First-principles data

Nb3Se8Br4 (P-1), metal: Li, role: cathode by r2SCAN+rVV10 => average potential for lithium uptake down to 1.5 V 2.29 V, lithium storage capacity with a lower cutoff voltage of 1.5 V 240 mAh/g, volume expansion on discharge to 1.5 V vs. Li metal 22 %